Simulation summary

We ran r2SCAN on manganese incorporated on the magnesium sublattice in magnesia (M_tot = 3 μ_B at q = +2, M_tot = 4 μ_B at q = +1) (remark: the carrier changes its orbital on the way; such barriers missed their lab check, and real ones can be far lower) and found that its Marcus barrier for electron capture in charge state +2 is 1.32 eV, its classical hole capture barrier at charge +1 from the configuration coordinate diagram is 0.00 eV and its Marcus barrier height for hole trapping at the defect with charge +1 is 0.00 eV.
When Zn-site Cd at a perfect (undissociated) screw dislocation in zinc telluride (space group F-43m, cubic) (b = 1/2⟨110⟩, line direction ⟨110⟩, lowest-energy core structure found, one defect per 17.3 Å of line) is calculated with r2SCAN (remark: this method missed its lab check in Si), the binding energy to the dislocation in charge state 0 (positive = attractive) is 0.21 eV.
We ran TASK on defect complex of an oxygen vacancy and an added sulfur atom near the a-HfO2/a-SiO2 heterointerface (0.3 Å into the a-HfO2 from interface 1) (remark: one site in one model; the passivant doesn't stay bonded at the defect; includes a wider rearrangement of the stack; an unsure charge correction; the same calculation in HSE06 missed its lab check) and found that its E_t − E_v (+6/0), a-HfO2 is 1.03 eV.
When a defect pair of silicon incorporated on the yttrium sublattice and fluorine incorporated on the oxygen sublattice in C-type yttria (lowest-energy structure taken separately for each charge) is calculated with HSE06 (remark: not checked against measurements), the transition level ε(0/1-) measured from the VBM is 5.08 eV, the ∂(ε(0/-1) − E_VBM)/∂P is 51 meV/GPa and the d[E_C − ε(0/-1)]/dP is -22 meV/GPa.
We ran r2SCAN+rVV10 on the etch step (*N)2(*NH)SiF + HF(g) → (*N)2SiF2···*NH2 (HF adding across the Si-N back bond (to *NH), with a neighbouring group of the surface as the proton's relay) on β-Si3N4(0001) surface with 6.0 NH2 and 6.0 NH groups per nm² (1.50 nm² surface cell) (remark: other bonds change too) and found that its ZPE correction to the activation energy from the adsorbed state is 0.00 eV, its ZPE correction to the transition-state energy (vs. separated reactants) is 0.05 eV and its zero-point energy correction to the reaction energy, from separated reactants to product is 0.15 eV.
When a single W adatom on Cu(111) with Ag in a quarter of its top layer is calculated with PBEsol (remark: not checked against measurements; the added element's arrangement is assumed), the hopping barrier along the easiest diffusion direction is 0.509 eV and the activation barrier for atomic exchange between the adatom and the surface layer is 0.776 eV.
We ran HSE06 on a defect pair of hydrogen at an interstitial site and yttrium incorporated on the aluminum sublattice in aluminum nitride (charge 0, spin 1/2, about Cs symmetry, nucleus: Al with 4 N at 1.87 to 1.89 Å, 4.08 Å from the atom with the most spin) (remark: this charge is never the stable one; the isotropic part lacks core polarization) and found that its smallest-magnitude principal value of the ²⁷Al hyperfine tensor is 13.2 MHz, its intermediate-magnitude principal value of the ²⁷Al hyperfine tensor is 13.2 MHz and its ²⁷Al principal hyperfine constant A_ii (largest in magnitude) is 17.7 MHz.
When the gas-phase dissociative ionization e⁻ + BMe2(CH2Ph) → BMe(CH2Ph)⁺ (rearranged) + CH3 + 2 e⁻ is calculated with B2GP-PLYP-D3(BJ)//ωB97X-D3(BJ) (remark: not checked against measurements), the thermochemical reaction threshold ΔE(0 K) is 9.97 eV.
We ran PW6B95-D3(BJ)//ωB97X-D3(BJ) on the gas-phase ligand exchange Ta(C2H5)(CH3)3Cl + Zn(C2H5)2 → Ta(C2H5)2(CH3)3 + Zn(C2H5)Cl (remark: not checked against measurements) and found that its 298 K reaction enthalpy is 18.4 kJ mol⁻¹.
When the reaction Ca* + F* + Ga(NMe2)3(g) → Ca(NMe2)* + GaF(NMe2)2(g) at a top Ca atom (originally bonded to 7 F) on CaF2(111) (1.52 nm² cell) is calculated with rev-vdW-DF2//r2SCAN+rVV10 (remark: not checked against measurements), the ΔE of ligand uptake is 1.50 eV.
When the reaction NH3* → NH2* + H* on Ru(10-15) precovered with 1.2 dmpd per nm² (1.69 nm² cell, dmpd: 2,4-dimethylpentadienyl) is calculated with rev-vdW-DF2, the stretched N-H bond length in the TS geometry (bond breaking) is 1.42 angstrom, the ν‡ (magnitude of the imaginary frequency, fixed slab) is 1206 1/cm, the transition-state net Bader charge of the adsorbate is -0.21 e and the ΔE_ZPE‡ for the forward reaction is -0.21 eV.
When Zr occupying a single Si vacancy 4.2 Å below the MnP-type RhSi(011) surface with Si termination (axes chosen so that b < a < c) is calculated with r2SCAN+rVV10 on rescaled rev-vdW-DF2 geometries (remark: the same calculation in rev-vdW-DF2 missed its lab check on pure metals; a whole plane shifted sideways, so it may depend on the slab's size), the Zr_Si defect formation energy with chemical potentials from solid Zr and solid Si is 1.43 eV.
When the step W(CH3)6* + H* -> W(CH3)5* + CH4* on Si-terminated tetragonal WSi2(112) at 7.2 H per nm² precoverage (surface cell area 1.24 nm²) is calculated with harmonic transition-state theory on RPBE//rev-vdW-DF2 (remark: the layer rearranges into a higher form than its reference, and a lower one may exist; may be too fast, as any rise to the separated fragments isn't counted), the log10 of the site-normalized forward rate constant in s⁻¹ at unit coverages, 200 °C is 5.6, the log10 of the site-normalized forward rate constant in s⁻¹ at unit coverages, 300 °C is 6.8 and the log10 of the site-normalized forward rate constant in s⁻¹ at unit coverages, 400 °C is 7.6.
When AlMe2(OiPr) adsorbed on bare hexagonal La2O3(0001) (molecularly adsorbed at 0.83 per nm²) is calculated with r2SCAN+rVV10, the shortest C-La bond length between adsorbate and surface is 3.16 angstrom, the shortest O-La bond length between adsorbate and surface is 2.54 angstrom, the shortest Al-O bond length between adsorbate and surface is 1.79 angstrom, the largest change in Al-O bond length on adsorption is 0.092 angstrom and the largest change in Al-C bond length on adsorption is 0.044 angstrom.
We ran LAK on r2SCAN geometries on diamond (Fd-3m) with Si_C defects at a concentration of 1.4×10²¹ cm⁻³ (site fraction 0.781%) (without spin-orbit coupling, periodic arrangement of neutral dopant atoms, undoped bulk r2SCAN cell dimensions) (remark: not checked against measurements) and found that its theoretical host E_g without dopants is 4.749 eV and its theoretical gap between occupied and unoccupied bands of the doped supercell at the sampled k-points is 4.621 eV.
When chlorine diffusion in the Ir lattice is calculated with RPBE+D4 (remark: the same calculation in r2SCAN missed its lab check), the ΔE_sub of Cl relative to the most stable Cl state there is 0.00 eV and the energy of the Cl_Ir–V_Ir pair relative to the most stable Cl state there is 0.78 eV.
When Zr on Se's site in free-standing monolayer 2H-WSe2 is calculated with r2SCAN+rVV10, the stable charge state at midgap Fermi level is 0.00 e.
When a Zn atom (neighbours O at 1.94, 2.00 and 2.00 Å; H at 1.61 Å; nearest metal Ga at 2.81 Å; 1.61 Å from the defect) at an O vacancy with one H 2.2 Å away (charge -1; as H on metal; the missing O was bonded to 1 In, 1 Ga and 1 Zn; the metals nearest to the vacant site are In at 1.6 Å, Ga at 1.7 Å, Zn at 2.5 Å, Zn at 2.7 Å and Ga at 3.7 Å) in InGaZnO4 in the amorphous state is calculated with LAK on r2SCAN geometries (remark: such values missed their lab check; a learned potential made the glass; metals trap two of the electrons, and in HSE06 such forms are almost never as stable as charge +1), the C_Q(⁶⁷Zn) is 17.8 MHz and the asymmetry parameter η of the electric field gradient tensor is 0.71.
When an ordered monolayer of the carboxylic acid C7HF5O2 (R-COOH → RCOO* + ½ H2, R = pentafluorophenyl) on unmodified tungsten (110) (packing density 2.83 molecules/nm², 1 per supercell) is calculated with rev-vdW-DF2 (remark: not checked against measurements), the bare-surface work function Φ_0 is 5.09 eV.
When an O atom (bonded to 4 In; 2.81 Å from the defect) at interstitial H (charge -1; as H on metal; nearest metals In at 1.8 Å, In at 2.1 Å, In at 2.8 Å, In at 2.9 Å and In at 3.5 Å) in amorphous indium gallium oxide with an atomic In:Ga ratio of 3:1 is calculated with r2SCAN (remark: not checked against measurements; a learned potential made the glass; usually not the lowest form at this charge; without the cell's charged background, about 0.2 eV higher per unit of positive charge; with the core hole its sign may differ), the initial-state O 1s core-level binding energy shift relative to the O average in the defect-free film is 0.03 eV and the initial-state O 1s core-level binding energy shift relative to the same atom in the defect-free structure is -0.03 eV.
We ran PBEsol on W substituting for Al at the coincidence interface of RuAl(110) with Ta-terminated WC-type TaN(0001) (one solute atom per 1.51 nm², matched at 6:10 surface cells, rotated by 24.7°, TaN strained by 1.6% and -0.5%) (remark: the same calculation in r2SCAN missed its lab check; an idealized interface, with no sites tried inside the TaN; the conductor would break within itself first) and found that its Rice-Wang change in work of separation per solute atom, solute on the RuAl fracture surface (negative if embrittling) is -0.23 eV.
When interstitial H in a non-crystalline In-Ga-Mg mixed oxide (In:Ga:Mg = 1:1:1 by moles of metal) (averaged over 4 sites with the hydroxyl O coordinated by 1 In and 2 Mg, E_F at the CBM, referenced to ½H2) is calculated with HSE06 (remark: a learned potential made the glass; not checked against measurements), the formation energy in charge state +1 is -0.59 eV.
We ran harmonic transition-state theory on r2SCAN+rVV10//rev-vdW-DF2 on the surface step Co(CH2CHCH2)(CO)3(ads) → Co(CH2CHCH2)(CO)2(ads) + CO(ads) on Co/Si-terminated CoSi(100) with a preadsorbed H coverage of 15.4 nm⁻² (surface cell area 1.56 nm²) (remark: the same calculation in rev-vdW-DF2 missed its lab check on clean surfaces' barriers; an adsorbed state may be short-lived; the slab's lower magnetic state isn't used; may be too fast, as any rise to the separated fragments isn't counted) and found that its 200 °C forward rate constant, log10(k/s⁻¹) is 8.1, its 300 °C forward rate constant, log10(k/s⁻¹) is 9.1 and its 400 °C forward rate constant, log10(k/s⁻¹) is 9.8.
We ran r2SCAN on an In atom (neighbours O at 2.14, 2.17, 2.18, 2.24 and 2.27 Å; H at 1.93 Å; nearest metal Zn at 3.19 Å; 1.93 Å from the defect) at an O vacancy with one H 2.2 Å away (charge 0; as H on metal; the missing O was bonded to 2 In and 1 Ga; the metals nearest to the vacant site are Ga at 1.7 Å, In at 2.0 Å, In at 2.4 Å, Ga at 3.4 Å and Zn at 3.5 Å) in amorphous multicomponent oxide with In, Ga and Zn cations in a mole ratio of 3:1:2 (remark: a learned potential made the glass; this form is never the stable one in HSE06) and found that its integrated s spin density within the atom's PAW sphere is 0.008 electrons, its p-projected spin density integrated over the atomic PAW sphere is 0.012 electrons and its d contribution to the atomic spin moment inside the PAW sphere is 0.006 electrons.